When WN (P63mc, no. 186) is calculated with MS-PBEl (remark: doubtful: it includes the strain energy of another functional's geometry), the energy relative to the Cm structure is 301.7 meV/atom.